Simulation summary

W (110), bare, (cyclopentadienyl)tris(dimethylamido)hafnium adsorbed on a full inhibitor layer of (dimethylamino)trimethylsilane (bound by SiMe3(NMe2) → SiC5H14N* + ½ H2; 2.0 per nm²), simulation cell cross-section 1.48 nm²
functional: optB88-vdW//r2SCAN+rVV10
remark: not checked against measurements
molecular adsorption energy (negative if bound): -0.91 eV

amorphous Si₃N₄ with surface densities of 4.3 NH₂ and 4.3 NH per nm², MoOF4 adsorbed on a full inhibitor layer of acetylacetone (enol) (bound by Hacac + NH2* → C5H7O2* + NH3; 3.4 per nm²), less one molecule per cell,, simulation cell cross-section 1.16 nm²
functional: rev-vdW-DF2//r2SCAN+rVV10
remark: not checked against measurements; one patch of a glass that a learned potential made; the slab has a lower form
molecular adsorption energy (negative if bound): -1.07 eV

amorphous SiO₂ with 4.1×10¹⁴ OH/cm², bis(2,4-dimethylpentadienyl)ruthenium adsorbed on a full inhibitor layer of bis(dimethylamino)dimethylsilane (bound by SiMe2(NMe2)2 + H* → SiC4H12N* + C2H7N; 2.1 per nm²), less one molecule per cell,, simulation cell cross-section 1.45 nm²
functional: ωB97M-V//r2SCAN+rVV10
remark: not checked against measurements; one patch of a glass that a learned potential made; the reference layer relaxed to a lower form; the slab has a lower form
molecular adsorption energy (negative if bound): -0.88 eV

pristine amorphous Al₂O₃, tetrakis(ethylmethylamido)hafnium adsorbed, simulation cell cross-section 1.11 nm²
functional: optB88-vdW//r2SCAN+rVV10
remark: not checked against measurements; crowded by its periodic images; includes a rearrangement of the surface; one patch of a glass that a learned potential made
molecular adsorption energy (negative if bound): -4.58 eV